Formula, Space group, Case, Functional, Remark, Result
gaseous ZnHEt, -, name: ethylhydridozinc, binary-encounter-Bethe (BEB) theory on G0W0 levels//ωB97X-D3(BJ), not checked against measurements, peak position of the electron-impact ionization cross section 77 eV
alpha-alumina, "R-3c, #167", "(F_O–Mg_Al) defect complex, charge +1, spin 1/2, about C1 symmetry, nucleus: F with 2 Al at 1.88 to 2.06 Å and 1 Mg at 1.93 Å, part of the defect, 4.11 Å from the atom with the most spin", PBEsol on HSE06 geometries, "HSE06, which gave the structure, may spread the hole too far", Voronoi atomic spin population ρ 0.000 electrons
amorphous 2:3:1 indium-gallium-zinc oxide, -, "O atom (bonded to 1 In, 2 Ga and 1 Zn at 1.98 to 2.45 Å), defect-free quenched configuration #6", HSE06 on r2SCAN geometries, such values missed their lab check; a learned potential made the glass, ¹⁷O quadrupolar coupling constant C_Q -1.59 MHz
gaseous BeS, -, name: beryllium monosulfide, G0W0@ωB97X-D3(BJ)//ωB97X-D3(BJ), not checked against measurements, "ionization energy of occupied level 2, counted from the highest, degenerate levels grouped 11.0 eV; ionization energy of occupied level 3, counted from the highest, degenerate levels grouped 19.9 eV"
bare Ir(111), -, "band of the bend of SiH bonded to Cl and two Ir (the lower in wavenumber of 2 such; one mode per cell) at the reacting site before the step SiH2Cl* → SiH2* + Cl* (earlier: SiH2Cl2 dissociates at its bond to Cl), 1.0 nm² cell", rev-vdW-DF2, "such values missed their lab check in r2SCAN+rVV10; one H had left the Si atom beforehand, which the equation doesn't show", harmonic vibrational wavenumber ν̃ 566 cm^-1
Nb₄N₃, #139, "Au-on-N substitution, the lowest of the inequivalent sites, rich limits set by the pure elements or spontaneous vacancies, ignoring other compounds", DFT (r2SCAN), not checked against measurements, "defect formation energy of dissolved Au, Nb-rich chemical potentials, bulk Au reference 5.43 eV; defect formation energy of dissolved Au, N-rich chemical potentials, bulk Au reference 7.60 eV"
clean AlN(10-10) surface, -, "reaction B(C2H5)3(g) → B(C2H5)2* + C2H5* (dissociative adsorption; B(C2H5)2 goes to the N atom and C2H5 to the Al atom) at two bonded surface atoms (bare Al and bare N), simulation cell of area 1.23 nm²", r2SCAN+rVV10, charges from the smooth valence density, Σq_Bader over the gas-derived atoms at the TS -0.15 e; combined Bader charge of the gas-phase-derived atoms in the adsorbed product state -0.12 e
SiH3(ads) on Si-precovered Ru(10-15) with an Si areal density of 5.9 × 10^14 cm⁻², -, A = 1.35 nm², optB88-vdW//rev-vdW-DF2, the same calculation in rev-vdW-DF2 missed its lab check on clean surfaces, "formation energy (reference species: SiH4(g), H2(g)) -2.18 eV"
one adsorbed manganese atom at a step with a triangular microfacet (B type) on the (111) surface of palladium, -, -, transition-state theory on r2SCAN+rVV10 with PBEsol's prefactor, this method missed its lab check on barriers; the slab's magnetism may be an artefact, terrace hopping rate per path at 25 °C 2e+10 s⁻¹; terrace hopping rate per path at 100 °C 5.2e+10 s⁻¹
gas-phase ligand exchange TaH3Cp2 + Al(CH3)3 → TaH3(CH3)Cp + Al(CH3)2Cp, -, -, r2SCAN-D4//ωB97X-D3(BJ), not checked against measurements; the saddle lies below the separated products, singlet TS enthalpy relative to isolated reactants (T = 298 K) 142.6 kJ/mol
In-Zn-O in the amorphous phase (In:Zn at. ratio 2:1), -, "In atom (neighbours O at 2.18, 2.19, 2.20, 2.20 and 2.23 Å; H at 1.92 Å; nearest metal In at 3.03 Å; 1.92 Å from the defect) at an O vacancy holding one H (charge -1; as H on metal; the missing O was bonded to 3 In; nearest metals In at 1.7 Å, In at 1.9 Å, In at 2.2 Å, In at 3.3 Å and In at 3.7 Å)", HSE06 on r2SCAN geometries, "such values missed their lab check, which had only other elements; a learned potential made the glass; it may ionize in a larger cell; metals trap two of the electrons, and in HSE06 such forms are almost never as stable as charge +1", C_Q (e²qQ/h) of ¹¹⁵In 100 MHz; quadrupolar asymmetry 0.59
alpha-beryllium oxide, -, "point defect F_O, spin-polarized, total moment 1 μB at charge state -2 and 0 μB at charge state -3, not the lowest-energy structure but a metastable one at charge state -2", DD-r2SCAN, it has rearranged away from the named sites; one charge is never the lowest (negative U); one vibration describes it poorly; such values missed their lab check, "HR factor, q = -2, starting at the q = -3 geometry 45; effective phonon energy ħΩ in charge state -2, along the -2/-3 configuration coordinate 49 meV; HR factor, q = -3, starting at the q = -2 geometry 40; effective phonon energy ħΩ in charge state -3, along the -2/-3 configuration coordinate 49 meV; PL FWHM (0 K, hole capture, initial charge -3) 0.65 eV"